Simulation summary

Task: estimate the HISS result for MgN2V in R-3m (ferromagnetic order).
Answer: total magnetic moment per atom 0.25 μ_B/atom

Task: estimate the HSE result for Cl6FeIn2Pb in R-3 (-2.4% [11-20] uniaxial strain, lateral dimensions fixed).
Answer: total magnetic moment per atom 0.40 μ_B/atom

Q: What does LDA give for MgFeIr in Imma (spins up-up-down-down)?
A: The total magnetic moment per atom is 0.00 μ_B/atom.

Q: What does HSE12s give for CoCrPt2 in P4/mmm ((001) plane strained biaxially by +1.5%) (remark: doubtful: it relaxed to a cell whose proportions differ from the given one's by over 8%)?
A: The total magnetic moment per atom is 1.57 μ_B/atom.